Computed values

At the rev-vdW-DF2 level, the reaction MoCp2* → Mo(Cp)* + (Cp)* on Si-terminated Mo5Si3(110) (remark: the barrier may be far too high, as the path may not begin at the reactant's lowest pose; the saddle is mainly another motion than the bond's breaking) shows a TS Mo···C distance (bond cleavage) of 2.35 Å, an absolute value of the transition-state imaginary frequency, frozen slab of 575 cm⁻¹, a Bader charge on the adsorbate in the transition state (net) of 0.01 e and a ZPE difference between transition state and initial state of -0.07 eV.
At the rev-vdW-DF2 level, the reaction Mo(CH2CHCH2)(CO)2* → Mo(CH2CHCH2)(CO)* + CO* on Mo(111) shows a TS Mo···C distance (bond cleavage) of 2.76 Å, an absolute value of the transition-state imaginary frequency, frozen slab of 55 cm⁻¹, a Bader charge on the adsorbate in the transition state (net) of -2.25 e and a ZPE difference between transition state and initial state of -0.01 eV.